Simulation summary

Crystal & Space group & System & Method & Remark & Result \\
\hline
initially bare CoSi2(111), ending in a Si-Co-Si trilayer, after adsorbing 24.6 F per nm² & - & 1.10 nm² cell & RPBE//r²SCAN+rVV10 & a rebuilt layer, which a real surface needn't reach & vacuum level relative to the Fermi level 6.74 eV; shift in work function (ΔΦ) caused by the surface modification 1.69 eV \\
cobalt aluminide (CoAl) & Pm-3m, no. 221 & freestanding [110]-oriented nanowire, 0.85 nm in diameter,, 20 atoms per repeat, as Al10Co10 & PBEsol & this method missed its lab check on elements' work functions & workfunction ϕ 4.37 eV \\
F adlayer on the mixed Si/Ti-terminated Ti5Si3(0001) surface & - & 1.44 nm² cell & rev-vdW-DF2 & - & Φ(θ = 4.2 nm⁻²) 5.31 eV; average Bader charge per adsorbate at a coverage of 4.2 nm⁻² -0.70 e; Φ(θ = 6.3 nm⁻²) 6.15 eV; average Bader charge per adsorbate at a coverage of 6.3 nm⁻² -0.66 e; Φ(θ = 8.3 nm⁻²) 6.86 eV \\
an adlayer of SiF on Ni/Si-terminated NiSi(111) & - & 1.16 nm² cell & rev-vdW-DF2 & the surface itself rearranges; at best metastable in rev-vdW-DF2 & Φ(θ = 11.2 nm⁻²) 6.17 eV; average Bader charge per adsorbate at a coverage of 11.2 nm⁻² 0.09 e \\
osmium (Os) & P63/mmc, no. 194 & freestanding [10-10]-oriented nanowire, 0.48 nm in diameter,, 6 atoms per repeat & PBEsol on rescaled r²SCAN geometries & this method missed its lab check on elements' work functions & workfunction ϕ 4.67 eV \\
clean Al(100) surface after uptake of 12.6 F atoms/nm² & - & 1.27 nm² cell & r²SCAN+rVV10 & a rebuilt layer, which a real surface needn't reach; this method missed its lab check on level shifts & vacuum level relative to the Fermi level 4.11 eV; shift in work function (ΔΦ) caused by the surface modification -0.31 eV \\
CHC-covered Al-terminated θ-CuAl2(001) & - & 1.46 nm² cell & rev-vdW-DF2 & - & Φ(θ = 0.7 nm⁻²) 4.09 eV; average Bader charge per adsorbate at a coverage of 0.7 nm⁻² -2.63 e \\
Hf adatom on a free-standing 1H-TaS2 monolayer containing a single top-layer S vacancy & - & where it lands from above, in a periodic sheet of 47 atoms & rev-vdW-DF2 & - & Φ (atom side) 5.30 eV \\
initially bare Mo(110), after adsorbing 14.3 F per nm² & - & 0.84 nm² cell & r²SCAN+rVV10 & this method missed its lab check on level shifts & vacuum level relative to the Fermi level 6.00 eV; shift in work function (ΔΦ) caused by the surface modification 1.33 eV \\
an adlayer of OH on Si/Ti-terminated C54-TiSi2(131) (axes a < b < c) & - & 1.11 nm² cell & rev-vdW-DF2 & the surface itself rearranges; at best metastable in rev-vdW-DF2 & Φ(θ = 13.6 nm⁻²) 4.00 eV; average Bader charge per adsorbate at a coverage of 13.6 nm⁻² -0.75 e; Φ(θ = 14.5 nm⁻²) 3.55 eV; average Bader charge per adsorbate at a coverage of 14.5 nm⁻² -0.79 e; Φ(θ = 15.4 nm⁻²) 3.95 eV; average Bader charge per adsorbate at a coverage of 15.4 nm⁻² -0.77 e \\
pseudomorphic Fe on graphene & - & 3 monolayers & r²SCAN+rVV10 & - & vacuum level relative to the Fermi level 5.32 eV; nearest-neighbour distance between first-layer atoms and substrate C atoms 2.15 Å; atoms-in-molecules (AIM) charge per atom of the first layer 0.18 e; magnitude of the Hirshfeld spin moment per top-layer atom 2.78 μB; first moment of the top layer's d-projected DOS relative to EF -1.07 eV \\
adsorbed layer of Cl atoms on Ni(111) & - & 0.85 nm² cell & rev-vdW-DF2 & - & Φ(θ = 5.9 nm⁻²) 5.36 eV; average Bader charge per adsorbate at a coverage of 5.9 nm⁻² -0.44 e; Φ(θ = 7.1 nm⁻²) 5.51 eV; average Bader charge per adsorbate at a coverage of 7.1 nm⁻² -0.43 e; Φ(θ = 8.3 nm⁻²) 5.76 eV; average Bader charge per adsorbate at a coverage of 8.3 nm⁻² -0.42 e \\
pseudomorphic Fe/Au(111) & - & 1 monolayer & r²SCAN+rVV10 & - & vacuum level relative to the Fermi level 4.52 eV; nearest-neighbour distance between first-layer atoms and substrate Au atoms 2.67 Å; atoms-in-molecules (AIM) charge per atom of the first layer 0.32 e; magnitude of the Hirshfeld spin moment per top-layer atom 3.17 μB; first moment of the top layer's d-projected DOS relative to EF -1.51 eV \\
adlayer of EtCp on Ir(111) & - & 1.03 nm² cell & rev-vdW-DF2 & a forced packing, past saturation & Φ(θ = 3.9 nm⁻²) 3.57 eV; average Bader charge per adsorbate at a coverage of 3.9 nm⁻² -0.24 e \\
adlayer of AlCl on the Al-terminated (110) surface of Al3Ta & - & 1.4 nm² cell & rev-vdW-DF2 & - & Φ(θ = 10.0 nm⁻²) 5.42 eV; average Bader charge per adsorbate at a coverage of 10.0 nm⁻² -0.09 e; Φ(θ = 12.9 nm⁻²) 5.75 eV; average Bader charge per adsorbate at a coverage of 12.9 nm⁻² -0.04 e \\
pseudomorphic Ni/TiN(111) with a clean, Ti-terminated substrate & - & 1 monolayer & r²SCAN+rVV10 & the slab's magnetism may be an artefact & vacuum level relative to the Fermi level 3.96 eV; nearest-neighbour distance between first-layer atoms and substrate Ti atoms 2.48 Å; atoms-in-molecules (AIM) charge per atom of the first layer -0.65 e; magnitude of the Hirshfeld spin moment per top-layer atom 0.50 μB; first moment of the top layer's d-projected DOS relative to EF -1.50 eV \\